Calculated properties

BBr2 + Br⁺ + 2e⁻ channel in the electron ionization of gas-phase BBr3 by CCSD(T)//ωB97X-D3(BJ) (remark: not checked against measurements) => thermochemical onset at 0 K 15.86 eV